DFT results

At the r2SCAN with HSE06 band edges level, a Pd-for-Ti substitution in rutile titania (remark: further charges may be stable) shows a number of unpaired electrons per defect of charge 0 of 0.00, a number of unpaired electrons per defect of charge -1 of 1, a number of unpaired electrons per defect of charge -2 of 2, a number of unpaired electrons per defect of charge -3 of 1 and a number of unpaired electrons per defect of charge -4 of 0.00.

At the r2SCAN+rVV10 with HSE06 band edges level, antisite Cu on the Ga sublattice in CuGa2AsTe2 (I-4m2) (remark: further charges may be stable) shows a number of unpaired electrons per defect of charge 0 of 0.00, a number of unpaired electrons per defect of charge -1 of 1 and a number of unpaired electrons per defect of charge -2 of 0.00.

At the r2SCAN with HSE06 band edges level, a vacant O site in calcium aluminum hafnium oxide (Ca2Al2Hf2O9) (Pbcn) (Wyckoff position 8d at (0.01, 0.23, 0.93)) (remark: further charges may be stable) shows a number of unpaired electrons per defect of charge +2 of 0.00, a number of unpaired electrons per defect of charge 0 of 0.00, a number of unpaired electrons per defect of charge -1 of 1 and a number of unpaired electrons per defect of charge -2 of 0.00.

According to r2SCAN+rVV10 with HSE06 band edges, interstitial Sc in ScSbTe3 (Pnma) has a number of unpaired electrons per defect of charge +3 of 0.00, a number of unpaired electrons per defect of charge +2 of 1 and a number of unpaired electrons per defect of charge 0 of 1.

According to r2SCAN with HSE06 band edges, N on S's site in stannite Cu2HgGeS4 (I-42m) has a number of unpaired electrons per defect of charge 0 of 1 and a number of unpaired electrons per defect of charge -1 of 0.00.

According to r2SCAN with HSE06 band edges, a Ti-for-Ta substitution in barium lanthanum tantalum oxide (Ba2LaTaO6) (P2_1/c) (remark: further charges may be stable) has a number of unpaired electrons per defect of charge -1 of 0.00 and a number of unpaired electrons per defect of charge -2 of 1.

According to r2SCAN with HSE06 band edges, a Fe-for-Cu substitution in strontium copper oxide (SrCu2O4) (I4_1/a) (remark: further charges may be stable) has a number of unpaired electrons per defect of charge +1 of 4.

According to r2SCAN with HSE06 band edges, a Hf-for-Sc substitution in potassium scandium fluoride (KSc2F7) (Cmmm) (remark: further charges may be stable) has a number of unpaired electrons per defect of charge +1 of 0.00 and a number of unpaired electrons per defect of charge 0 of 1.